First-principles data

Crystal  Case  Functional  Remark  Thermochemical threshold E_th(0 K) [eV]
the gas-phase dissociative ionization e⁻ + Rh(CO)(NO) → Rh(CO)⁺ + NO + 2 e⁻  -  ωB97M-V//ωB97X-D3(BJ)  not checked against measurements; unsure, as CCSD(T) disagrees  9.44
reaction SnCl2(NH3)(g) + e⁻ → SnCl(NH3)⁺(g) + Cl(g) + 2e⁻  -  PBE0-D3(BJ)//ωB97X-D3(BJ)  not checked against measurements  10.30
gas-phase dissociative ionization e⁻ + V(OiPr) → V⁺ + OiPr + 2 e⁻  -  B2GP-PLYP-D3(BJ)//ωB97X-D3(BJ)  not checked against measurements  10.51
gas-phase negative ion formation via e⁻ + H2O2 → HO2 + H⁻  parent molecule: hydrogen peroxide  CCSD(T)//ωB97X-D3(BJ)  not checked against measurements  2.95